At the r2SCAN+D3(BJ) level, Bi2OSe2 in C2/m (on the lattice of Bi2OS2) shows a calculated Eg of 1.0 eV.

According to MVS, monoclinic ordered Sn0.25Ge0.75Se0.25S0.5Te0.25 in Pm, #6 has a calculated Eg of 0.8 eV.

According to TPSSh, triclinic ordered Y2Se2.5S0.5 in P-1, #2 has a calculated Eg of 1.8 eV.

According to DFT-PBEsol, monoclinic SSe2Sn3 in C2/m, #12 has a calculated Eg of 0.0 eV.

At the r2SCAN+SOC level, tetragonal Ag2PRbS4 in I-42m, #121 (with the lattice vectors of Na2RbPS4) shows a calculated Eg of 1.2 eV.

According to evGW0@r2SCAN, InGa3NP2As in Pmm2 has a calculated Eg of 0.7 eV.

According to DFT-HSE06, cubic O6Ra2SbY in Fm-3m, #225 has a calculated Eg of 5.4 eV.

According to GW (G0W0@r2SCAN), cubic ordered Sr0.25Ca0.75Cl2 in Pm-3m, #221 has a calculated Eg of 7.9 eV.

According to DFT-HSE06, orthorhombic ordered Sn0.5Ge0.5Se0.5Te0.5 in Pmc21, #26 has a calculated Eg of 0.9 eV.

At the HSE03 level, WVSi4 in P4/nmm shows a calculated Eg of 0.0 eV.

According to DFT-HSE06, tetragonal Au4BiIn2P in I4/mmm, #139 (remark: doubtful: it relaxed to a cell whose proportions differ from the given one's by over 8%) has a calculated Eg of 0.0 eV.

At the DFT-HSE06 level, monoclinic ordered Ba0.5Ca0.5AuBi in C2/m, #12 shows a calculated Eg of 0.0 eV.

According to PBEsol+SOC, L21 Co2NbSn has a calculated Eg of 0.0 eV.

At the DFT-HSE06 level, BaCuAlSi2 in I-4m2 (+0.8% uniaxial strain along [001]) shows a calculated Eg of 0.0 eV.

According to MVS, cubic LiNbPtZn in F-43m, #216 has a calculated Eg of 0.5 eV.

According to DFT-HSE06, cubic molybdenum triselenide in Im-3, #204 has a calculated Eg of 0.0 eV.

According to DFT-PBEsol, hexagonal PtRhRu4 in P-6m2, #187 has a calculated Eg of 0.0 eV.

At the DFT-HSE06 level, hexagonal Al3AuIn2Sc3 in P-62m, #189 shows a calculated Eg of 0.0 eV.

At the HISS level, ScNi2Si in P63/mmc shows a calculated Eg of 0.0 eV.

According to DFT-PBEsol, YNi2P2 in P-3m1 (on the lattice of ScNi2P2) has a calculated Eg of 0.0 eV.

At the HISS level, cubic NiSn2 in Fm-3m, #225 shows a calculated Eg of 0.0 eV.

At the DFT-HSE06 level, cubic Ti3W5 in Im-3m, #229 shows a calculated Eg of 0.0 eV.

At the DFT (LDA) level, tetragonal AlRh3 in P4/mbm, #127 shows a calculated Eg of 0.0 eV.

According to DFT-HSE06, Ag3AuO2 in R-3m has a calculated Eg of 1.6 eV.

According to HISS+SOC, cubic GeIrMo in F-43m, #216 (with the lattice vectors of TiIrGe) has a calculated Eg of 0.0 eV.

At the DFT-HSE06 level, tetragonal CuRhZn2 in P4mm, #99 shows a calculated Eg of 0.0 eV.

At the rSCAN level, tetragonal IrOPY in P4/nmm, #129 shows a calculated Eg of 0.0 eV.

According to DFT-HSE06, hexagonal GaGeTi4 in P-6m2, #187 has a calculated Eg of 0.0 eV.

According to r2SCAN+D4, SrCd2O3 in Immm has a calculated Eg of 0.5 eV.

Measurements on unstrained AgGeInSe4 (tetragonal) find a band gap of 1.58 eV. According to AM05, tetragonal AgGeInSe4 in I-4, #82 (+1.5% strain along [001], no Poisson relaxation) has a calculated Eg of 0.8 eV.

At the DFT-PBEsol level, BaO2 in Cmcm shows a calculated Eg of 2.6 eV.

According to HISS, orthorhombic Ba2PbSiZn2 in Amm2, #38 has a calculated Eg of 0.0 eV.